First-principles data

tetragonal Hf₅Ta₃V₄ [I4mm] | PET-OMat-S (machine-learned potential) | highest zone-center phonon frequency of the computed cell: 252.6 cm^-1 | alloy formation enthalpy from the P4/nmm parent compounds Ta₂V and Hf₂V: 57.05 meV atom⁻¹
triclinic ordered BaSb₁.₅As₀.₅Bi [P1] | DFT-r2SCAN | highest zone-center phonon frequency of the computed cell: 192.2 cm^-1 | alloy formation enthalpy from the C2/m parent compounds BaAs₂Bi and BaSb₂Bi: 3.271 meV atom⁻¹
Cs5RbAu2Br4 [C2] | DFT-r2SCAN | highest zone-center phonon frequency of the computed cell: 82.01 cm^-1 | alloy formation enthalpy from the Immm parent compounds Rb₃AuBr₂ and Cs₃AuBr₂: 2.095 meV atom⁻¹
trigonal TePI [P3m1] | PET-OMat-S+D3(BJ) (machine-learned potential) | highest zone-center phonon frequency of the computed cell: 322.2 cm^-1
cubic perovskite cesium magnesium trichloride | DFT (LDA) | highest zone-center phonon frequency of the computed cell: 288.6 cm^-1
ZnCdTe2 [Cm] | DFT-PBEsol | highest zone-center phonon frequency of the computed cell: 179.3 cm^-1
tetragonal ordered Hf₀.₅Ti₀.₅GeO₄ [I-4] | r2SCAN+D3(BJ)-ATM | highest zone-center phonon frequency of the computed cell: 812.9 cm^-1 | alloy formation enthalpy from the I41/a parent compounds HfGeO₄ and TiGeO₄: 14.99 meV atom⁻¹
tetragonal Sr₂CaGeO [P4/mmm] | DFT-PBEsol | highest zone-center phonon frequency of the computed cell: 374.4 cm^-1
monoclinic ordered Mg₀.₅Zn₀.₅S [Cm] | DFT-PBEsol | highest zone-center phonon frequency of the computed cell: 355.5 cm^-1
SrCu3S4 [Cmmm] | MACE-MPA-0 (machine-learned potential) | highest zone-center phonon frequency of the computed cell: 310.1 cm^-1
triclinic ordered Cu₂ZnSiSe₂.₅S₁.₅ [P1] | DFT-HSE06 | highest zone-center phonon frequency of the computed cell: 497.0 cm^-1 | alloy formation enthalpy from the Pmn21 parent compounds Cu₂ZnSiS₄ and Cu₂ZnSiSe₄: 1.754 meV atom⁻¹
CsAcSe2 [R-3m] | DFT-PBEsol | highest zone-center phonon frequency of the computed cell: 143.6 cm^-1
monoclinic ordered AlSi₀.₅Ge₀.₅P [Cm] | r2SCAN+D3(BJ) | highest zone-center phonon frequency of the computed cell: 453.0 cm^-1
monoclinic yttrium orthoniobate (YNbO₄) [P2/c] | SOGGA11 | highest zone-center phonon frequency of the computed cell: 802.3 cm^-1
tetragonal YScNb₂O₈ [I-4] | MACE-MPA-0 (machine-learned potential) | highest zone-center phonon frequency of the computed cell: 763.4 cm^-1
monoclinic YLuTa₂O₈ [C2] | DFT-HSE06 | highest zone-center phonon frequency of the computed cell: 832.4 cm^-1 | alloy formation enthalpy from the C2/c parent compounds YTaO₄ and LuTaO₄: 0.757 meV atom⁻¹
monoclinic ordered Mg₀.₅Zn₁.₅SiO₄ [Cm] | rigid-ion Morse (force field) | highest zone-center phonon frequency of the computed cell: 879.7 cm^-1
monoclinic CrCuSe₄ [P2/m], using the CrAuSe₄ cell parameters | MACE-MPA-0 (machine-learned potential) | highest zone-center phonon frequency of the computed cell: 216.7 cm^-1
eta-trimanganese dinitride, (001) in-plane biaxial strain of +1.5% | PET-OMat-S (machine-learned potential) | highest zone-center phonon frequency of the computed cell: 561.4 cm^-1 | energy relative to the unstrained structure: 4.614 meV atom⁻¹ | avg. in-plane stress (+ = tension): 4.634 GPa
trigonal Hf₂SnO₆ [P-31m] | DFT-HSE06 | highest zone-center phonon frequency of the computed cell: 727.5 cm^-1
Ag4C2S3O3 [Pm] | DFT-PBEsol | highest zone-center phonon frequency of the computed cell: 1582 cm^-1
rock salt calcium monotelluride | DFT-r2SCAN | highest zone-center phonon frequency of the computed cell: 169.1 cm^-1
NaMg2InSe2S2 [Fmm2] | DFT-HSE06 | highest zone-center phonon frequency of the computed cell: 322.2 cm^-1 | alloy formation enthalpy from the I-42m parent compounds NaMg₂InSe₄ and NaMg₂InS₄: 4.505 meV atom⁻¹
tetragonal ordered MgTe₀.₅Se₀.₅ [P4/mmm] | r2SCAN+D4 | highest zone-center phonon frequency of the computed cell: 247.7 cm^-1